First-principles data

the reaction MoF5* → MoF4* + F* on Si-terminated Mo3Si(110) precovered with 17.7 Mo per nm², 1.35 nm² cell; rev-vdW-DF2 (remark: further bonds break past the saddle); Mo-F distance in the transition state (breaking bond): 2.52 Å; magnitude of the transition state's imaginary frequency (rigid slab): 57 cm-1; net Bader charge on the adsorbate in the transition state: -1.89 e; zero-point correction to the forward barrier: -0.01 eV
MoF₂* + H* → MoF* + HF* reaction on the tetragonal polymorph of MoSi₂, (110) surface, Mo/Si-terminated; rev-vdW-DF2 (remark: the saddle is only one stage's, and another may be higher; DFT didn't follow the whole path); Mo-F distance in the transition state (breaking bond): 3.05 Å; F-H distance in the transition state (forming bond): 0.95 Å; magnitude of the transition state's imaginary frequency (rigid slab): 37 cm-1; net Bader charge on the adsorbate in the transition state: -0.08 e; zero-point correction to the forward barrier: 0.08 eV